Simulation summary

Crystal	Symmetry	Method	Enthalpy of formation [eV/atom]	lab value
Na2CuV2F14	C2	r2SCAN+U+rVV10	-2.73	-
CI6Cl3	Cm	r2SCAN+D4	-0.04	-
Cu3Nb4S8	P2/m	r2SCAN+rVV10	-1.01	-
rock-salt hafnium(III) nitride	-	PBE	-1.66	formation enthalpy = -373.6 kJ/mol (298.15 K)
C28P10SCl6	P3	r2SCAN+rVV10	-0.14	-
KSrPt2P2	P-6m2	r²SCAN	-0.93	-
Ba4OSeI4	I222	r²SCAN	-2.26	-
thallium monofluoride	Pbcm	r2SCAN+rVV10	-1.89	formation enthalpy = -324.7 kJ/mol (298 K)
Mn2Ge	P6_3/mmc	r²SCAN	-0.15	-
LiRh	P-6m2	PBE	-0.18	-
Li2MgGeO4	Pc	r²SCAN	-2.36	-
BaSi2O2N2	Cmc21	r²SCAN	-2.29	-
sodium tellurate(VI)	P2/c	PBE	-1.34	Na2TeO4 (phase not stated): formation enthalpy = -1270.7 kJ/mol (298 K)
PtI3Cl	Cc	r2SCAN+rVV10	-0.23	-
NiSeS	Pmn2_1	r²SCAN	-0.35	-
GdZrTeI5	P1	r²SCAN	-1.30	-